crystal; space group; theory; result
KPbPS₄; P2₁/m; r²SCAN+rVV10; "closest P–S contact distance 2.04 Å; closest Pb–S contact distance 2.92 Å; closest K–S contact distance 3.25 Å"
Fe₁₀OF₁₉; Amm2; r²SCAN+U; "closest Fe–O contact distance 1.94 Å; closest Fe–F contact distance 1.98 Å"
ZrHg3; Pm-3m; r2SCAN; closest Zr–Hg contact distance 3.12 Å
Co4Rh5; I4/mmm; r2SCAN; "dNN(Co–Co) 2.51 Å; dNN(Rh–Rh) 2.58 Å"
La₆Co₁₃Sb; I4/mcm; r2SCAN; "dNN(Co–Co) 2.37 Å; closest La–Co contact distance 3.00 Å; closest La–Sb contact distance 3.42 Å"
Li2AcPuO6; R-3; r2SCAN; "closest Li–O contact distance 1.96 Å; closest Pu–O contact distance 2.00 Å; closest Ac–O contact distance 2.51 Å"
KNaPb2Cl6; R3; r²SCAN+rVV10; "closest Na–Cl contact distance 2.79 Å; closest Pb–Cl contact distance 2.87 Å; closest K–Cl contact distance 3.01 Å"
K₃Cu₂CoF₉; P4/mmm; r²SCAN+U; "closest Cu–F contact distance 1.99 Å; closest Co–F contact distance 2.02 Å; closest K–F contact distance 2.83 Å"
Ca₂CuO₂Cl; R3̄m; r2SCAN; "closest Cu–O contact distance 1.80 Å; closest Ca–O contact distance 2.25 Å; closest Ca–Cl contact distance 2.97 Å"
Y2TiZnAs2O2; P-4m2; r2SCAN; "closest Y–O contact distance 2.25 Å; closest Ti–As contact distance 2.55 Å; closest Zn–As contact distance 2.55 Å"
TlMnNbTe3; P21/m; r²SCAN+rVV10; "closest Mn–Te contact distance 2.65 Å; closest Nb–Te contact distance 2.84 Å; closest Tl–Te contact distance 3.34 Å"
CaPd₅Sb₂; Immm; r2SCAN; "closest Pd–Sb contact distance 2.57 Å; closest Ca–Sb contact distance 3.29 Å"
LiTlPaS₃; Cmcm; r2SCAN; "closest Li–S contact distance 2.39 Å; closest Pa–S contact distance 2.74 Å; closest Tl–S contact distance 3.21 Å"
Ba₂CoAgN; P4/mmm; r2SCAN; "closest Co–N contact distance 1.79 Å; closest Ba–N contact distance 2.91 Å; closest Ba–Ag contact distance 3.41 Å"
RbTcO₂F₄; P4̄2₁m; r²SCAN+rVV10; "closest Tc–O contact distance 1.67 Å; closest Tc–F contact distance 1.87 Å; closest Rb–F contact distance 2.70 Å"
TiWMoMn; F4̄3m; r2SCAN; "closest Ti–Mn contact distance 2.66 Å; closest Ti–Mo contact distance 2.66 Å; closest W–Mo contact distance 2.66 Å"
Na2ScNpTe4; P2/m; r²SCAN+rVV10; "closest Sc–Te contact distance 2.97 Å; closest Np–Te contact distance 3.12 Å; closest Na–Te contact distance 3.14 Å"
Tl₂UGeS₄; P2/m; r²SCAN+rVV10; "closest U–S contact distance 2.66 Å; closest Ge–S contact distance 2.71 Å; closest Tl–S contact distance 3.18 Å"
KAlP; C2/m; r2SCAN; "closest Al–P contact distance 2.44 Å; closest K–P contact distance 3.09 Å"
RhGe₁₃Si₁₇P; P1; r2SCAN; "closest Rh–Si contact distance 2.28 Å; closest Rh–P contact distance 2.30 Å; closest Si–P contact distance 2.31 Å; dNN(Si–Si) 2.33 Å; closest Ge–P contact distance 2.34 Å; closest Ge–Si contact distance 2.38 Å"
KY₃Ag₂Se₆; C2/m; r²SCAN+rVV10; "closest Ag–Se contact distance 2.78 Å; closest Y–Se contact distance 2.80 Å; closest K–Se contact distance 3.05 Å"
CaPdTeO6; P-31c; r2SCAN; "closest Te–O contact distance 1.94 Å; closest Pd–O contact distance 2.00 Å; closest Ca–O contact distance 2.37 Å"
ZrPd₇Al₂; I4/mmm; r2SCAN; "closest Pd–Al contact distance 2.50 Å; dNN(Pd–Pd) 2.82 Å; closest Zr–Pd contact distance 2.82 Å"
YScZnAl; F4̄3m; r2SCAN; "closest Sc–Zn contact distance 3.01 Å; closest Y–Al contact distance 3.01 Å; closest Y–Zn contact distance 3.01 Å"